Calculated properties

compound; symmetry; functional; band gap by HSE06 [eV]
monoclinic cesium potassium platinum telluride CsKPt₂Te₄; Cm; HSE06 hybrid DFT; 1.23
orthorhombic B1 F5 Pd1; Cmcm; HSE06 hybrid DFT; 3.94
monoclinic sodium iridium oxide Na₂IrO₄; C2/c; HSE06 hybrid DFT; 2.01
KCr2F6; Cm; HSE06 hybrid DFT; 1.54
EuCO3; R3m; HSE06 hybrid DFT; 2.98
CsNiO2; C2/c; HSE06 hybrid DFT; 2.95
tetragonal lithium osmium tungsten oxide LiOsWO₆; P-42₁m; HSE06 hybrid DFT; 1.66
β-sodium ferrite; -; HSE06 hybrid DFT; 4.66
trigonal thallium iron chloride Tl₃Fe₂Cl₉; P-3m1; HSE06 hybrid DFT; 2.74
CsMnF6; Pa-3; HSE06 hybrid DFT; 2.29
rhombohedral chromium titanium oxide CrTiO₃; R3c; HSE06 hybrid DFT; 1.62
monoclinic potassium iron fluoride K₃Fe₈F₂₄; C2; HSE06 hybrid DFT; 0.93
V2OSe2; I4/mmm; HSE06 hybrid DFT; 0.64
tetragonal bismuth cobalt iron oxide Bi₂CoFeO₆; I4mm; HSE06 hybrid DFT; 2.76
rhombohedral sodium chromium oxide Na₃Cr₄O₁₂; R3; HSE06 hybrid DFT; 3.05
orthorhombic calcium manganese oxide CaMnO₂; Pmmn; HSE06 hybrid DFT; 3.79